{"formula": "Hf4Zr3IrSi8", "sg": "Pm", "xc": "r²SCAN+SOC", "electronic density of states near the Fermi level (within about 0.4 eV) [states/eV per atom]": 0.376}
{"formula": "rock-salt ZrN", "sg": "Fm-3m", "case": "B substituting for N, 25% B", "xc": "GGA-PBE", "electronic density of states near the Fermi level (within about 0.4 eV) [states/eV per atom]": 0.301}
{"formula": "Zr2Hf2C3", "sg": "R3m, No. 160", "xc": "GGA-PBEsol", "electronic density of states near the Fermi level (within about 0.4 eV) [states/eV per atom]": 0.369}
{"formula": "L12 Au3Ag", "sg": "Pm-3m", "case": "Mg substituting for Ag, 1 in 8", "xc": "r2SCAN meta-GGA", "electronic density of states near the Fermi level (within about 0.4 eV) [states/eV per atom]": 0.282}
{"formula": "AlZr3Hf2", "sg": "R32, No. 155", "case": "substitutional niobium impurity at the hafnium site (NbHf), 1 in 8", "xc": "GGA-PBE", "electronic density of states near the Fermi level (within about 0.4 eV) [states/eV per atom]": 0.908}
{"formula": "TaS2", "sg": "R-3m", "case": "As substituting for S (site 1 of 2), 1 in 16", "xc": "DFT-LDA", "electronic density of states near the Fermi level (within about 0.4 eV) [states/eV per atom]": 0.449}
{"formula": "MoW2NbS8", "sg": "Pmm2, No. 25", "xc": "r²SCAN+D3(BJ)", "electronic density of states near the Fermi level (within about 0.4 eV) [states/eV per atom]": 0.211}
{"formula": "Ni2Mn3Si", "sg": "Fd-3m, No. 227", "case": "neutral nickel vacancy (VNi), 24-atom cell", "xc": "r2SCAN meta-GGA", "electronic density of states near the Fermi level (within about 0.4 eV) [states/eV per atom]": 0.429, "spin polarisation in the vicinity of the Fermi level [%]": -5.73, "total spin magnetic moment of the cell [μ_B]": 45.99, "maximum atom-resolved spin moment [μ_B]": 3.656}
{"formula": "vacancy-ordered double perovskite WRb2Cl6", "sg": "Fm-3m, No. 225", "case": "neutral tungsten vacancy (VW), 36-atom cell", "xc": "rSCAN", "remark": "doubtful", "electronic density of states near the Fermi level (within about 0.4 eV) [states/eV per atom]": 0.484}
{"formula": "GeSi2C2Sn", "sg": "P3m1, No. 156", "case": "substitutional bismuth impurity at the silicon site (BiSi) (next to 4 C), 1 in 8", "xc": "DFT-LDA", "electronic density of states near the Fermi level (within about 0.4 eV) [states/eV per atom]": 0.138}
{"formula": "VNb3N4", "sg": "P-6m2, No. 187", "case": "substitutional carbon impurity at the nitrogen site (C_N) (next to 6 Nb), 25% C", "xc": "GGA-PBE", "electronic density of states near the Fermi level (within about 0.4 eV) [states/eV per atom]": 0.382}
{"formula": "NbTiGe4", "sg": "F222, No. 22", "xc": "TPSS", "electronic density of states near the Fermi level (within about 0.4 eV) [states/eV per atom]": 0.364}
{"formula": "Sn3GaZr5", "sg": "P63/mcm, No. 193", "xc": "DFT-LDA", "electronic density of states near the Fermi level (within about 0.4 eV) [states/eV per atom]": 0.573}
{"formula": "Al5CuMoW", "sg": "P4/mmm, No. 123", "case": "substitutional palladium impurity at the copper site (PdCu), 1 in 4", "xc": "optB88-vdW", "electronic density of states near the Fermi level (within about 0.4 eV) [states/eV per atom]": 0.265}
{"formula": "Nb4C5", "sg": "I4/m", "xc": "RPBE", "electronic density of states near the Fermi level (within about 0.4 eV) [states/eV per atom]": 0.398}
{"formula": "Si3CGe2", "sg": "P3m1", "case": "neutral Si vacancy (next to 4 Ge), 24-atom cell", "xc": "r2SCAN meta-GGA", "electronic density of states near the Fermi level (within about 0.4 eV) [states/eV per atom]": 0.211}
{"formula": "HfTi3N4", "sg": "R-3m", "case": "Pb substituting for Ti (site 2 of 2), 1 in 12", "xc": "GGA-PBE", "electronic density of states near the Fermi level (within about 0.4 eV) [states/eV per atom]": 0.414}
{"formula": "Zn2CuIrSc4", "sg": "R-3m, No. 166", "xc": "optB88-vdW", "remark": "doubtful: the average over energy may be far from the value at the Fermi level itself, and can even change the other way", "electronic density of states near the Fermi level (within about 0.4 eV) [states/eV per atom]": 0.668}
{"formula": "NiRuZrSi2", "sg": "F222, No. 22", "xc": "WC", "electronic density of states near the Fermi level (within about 0.4 eV) [states/eV per atom]": 0.508}
{"formula": "Pt6SiGe2", "sg": "P-6, No. 174", "xc": "rSCAN", "electronic density of states near the Fermi level (within about 0.4 eV) [states/eV per atom]": 0.199}
{"formula": "AlY2Si2", "sg": "Immm, No. 71", "case": "substitutional indium impurity at the aluminum site (InAl), 25% In", "xc": "GGA-PBEsol", "electronic density of states near the Fermi level (within about 0.4 eV) [states/eV per atom]": 0.420}
{"formula": "Ir6Ru", "sg": "C2/m, No. 12", "case": "neutral iridium vacancy (VIr) (next to 11 Ir and 1 Ru), 28-atom cell", "xc": "PW91", "electronic density of states near the Fermi level (within about 0.4 eV) [states/eV per atom]": 0.958}
{"formula": "VCl3 (vanadium(III) chloride)", "case": "substitutional magnesium impurity at the vanadium site (Mg_V) in a sheet, 12.5% Mg", "xc": "GGA-PBE", "remark": "doubtful", "electronic density of states near the Fermi level (within about 0.4 eV) [states/eV per atom]": 0.716, "spin polarisation in the vicinity of the Fermi level [%]": 100}
{"formula": "MoWTa", "sg": "I4mm, No. 107", "case": "neutral tantalum vacancy (VTa), 27-atom cell", "xc": "r2SCAN meta-GGA", "electronic density of states near the Fermi level (within about 0.4 eV) [states/eV per atom]": 0.596}